compound; space group; expt.; functional; remark; result
TaRhPtMn; I-4m2; -; optB88-vdW; doubtful: it includes the strain energy of another functional's geometry; energy of formation -0.49 eV per atom
MgCu2SiSTe3; Cm; -; DD-r2SCANH; -; theoretical band gap 1.91 eV
zinc-blende BeO; -; BeO (P63mc): band gap 10.6 eV; DFT (LDA); -; theoretical band gap 7.55 eV
tetragonal CHN; I4mm; -; PET-OMAD-S+D3(BJ) (machine-learned potential); without LO-TO splitting; top optical phonon 3014 cm⁻¹
ordered In0.5Ga0.25Al0.25Sb; Amm2; -; DFT (LDA); without LO-TO splitting; top optical phonon 307 cm⁻¹
ZrNb3C4; Pmmm; -; DFT-PBEsol; -; energy of formation -0.71 eV per atom
ScBiS3; R3c; -; DFT-r2SCAN; -; energy of formation -1.30 eV per atom
LiBa2TiO6; Fm-3m; -; r2SCAN+rVV10; doubtful: a missing or small moment may come from starting with too little spin, or none; energy of formation -2.47 eV per atom